hexagonal La2O3 (space group P-3m1), silicon–oxygen complex (Si_La–O_i), charge 0, spin 1/2, about C1 symmetry, nucleus: La with 7 O at 2.37 to 2.72 Å, 2.49 Å from the atom with the most spin by r2SCAN on HSE06 geometries (remark: this charge is never the stable one; the isotropic part lacks core polarization) => isotropic hyperfine constant a_iso of ¹³⁹La 87.9 MHz, b(¹³⁹La) (A∥ = a_iso + 2b) 30.3 MHz